Q: What does LC-ωPBE-D3(BJ)/SMD//B3LYP-D4 give for water attack on cluster-modeled AlN (AlCl2(H2O)-NH2) with Al-N bond rupture in aqueous solution (+3 explicit H2O, pure H2O, hydrolysis) (remark: this method missed its lab check; the change with temperature is unreliable; the metal has fewer neighbors than in many solids, so may react far more easily than its film; the metal may hold too few waters; ωB97M-V's barriers on metals are below measured ones)?
A: The lg(k/s⁻¹) per bond from Eyring theory in pure H2O at 80 °C is 6.5 and the lg(k/s⁻¹) per bond from Eyring theory in pure H2O at 160 °C is 6.4.